triclinic HfTi<sub>2</sub>VO<sub>8</sub> (space group P-1) by PW91 (remark: doubtful: it includes the strain energy of another functional's geometry) => enthalpy of mixing ΔH<sub>mix</sub> from the C2/m end members Ti<sub>3</sub>VO<sub>8</sub> and Hf<sub>3</sub>VO<sub>8</sub> 12.79 meV/atom